First-principles data

formula	space group	system	method	ΔE_f [eV]
HgWO4	C2/c	neutral O vacancy, O-rich	r2SCAN meta-GGA	3.21